DFT results

Q: What does r2SCAN meta-GGA give for a B-for-Ga substitution complexed with Be at an interstitial site in hexagonal GaN (charge +2, Cs symmetry, local vibrational mode: the 9th highest of 13, in a phonon gap) (remark: its lab check passed, but had no case like this)?
A: The isotope shift of the harmonic wavenumber (¹⁰B in place of ¹¹B at the defect's B) is 0.5 cm-1 and the isotope shift of the harmonic wavenumber (¹⁵N in place of ¹⁴N at an N 1.64 Å from the defect's Be) is -4.2 cm-1.